First-principles data

Compound; System; Functional; Remark; Shortest Mo-C distance across the interface [Å]; Shortest Mo-Si distance across the interface [Å]; Shortest Si-C distance across the interface [Å]; Shortest Si-Si distance across the interface [Å]
coincidence interface of tetragonal MoSi2(110) with Si-terminated 3C-SiC(111); matched at 4:9 surface cells, rotated by 0.1°, SiC strained by -2% and -2.3%; r²SCAN; an idealized interface; 3.04; 2.52; 3.09; 2.34